{"compound": "Mo2C", "space_group": "P-31m", "system": "single bismuth impurity atom", "method": "DFT (r2SCAN)", "solution enthalpy ΔH_sol of bismuth [eV]": 4.98, "Bi dissolution enthalpy under solute-saturated conditions [eV]": 4.98, "lattice volume change per dissolved bismuth atom [Å³]": 10.0}